Calculated properties

| compound | symmetry | case | method | remark | result |
|---|---|---|---|---|---|
| PbGe<sub>2</sub>Si<sub>5</sub> | #121 | - | vdW-DF-C09 | - | volume 23.3 Å³/atom |
| post-perovskite CaSnO<sub>3</sub> | - | - | LDA | - | energy of formation -2.59 eV/atom |
| BaMgAg<sub>2</sub>V<sub>2</sub>O<sub>8</sub> | #147 | +2.25% uniaxial strain parallel to [1-100] | HSE12s | - | theoretical band gap 4.65 eV |
| Rb<sub>2</sub>CuBr<sub>3</sub>Cl | #38 | at the lattice parameters of Rb<sub>2</sub>AgBr<sub>3</sub>Cl | PBEsol | without LO-TO splitting | top optical phonon 277 cm-1 |